DFT results

compound; symmetry; method; shear sound speed (polycrystalline) [km/s]; θ_D from the mean sound velocity [K]; experiment
monoclinic FeSi2; No. 12; GGA-PBEsol; 4.826; 696.2; FeSi2 (beta, Cmce): Debye temperature 618 K (from Mössbauer f-factor, 300-850 K, Mössbauer spectroscopy)
monoclinic HfAl2F8; No. 12; GGA-PBEsol; 2.403; 334.5; -
triclinic PtMoO4; No. 2; PET-MAD-S 1.6 (machine-learned potential); 3.323; 499.5; -
Fe2Mn; C2/m; GGA-PBEsol; 4.261; 643.8; -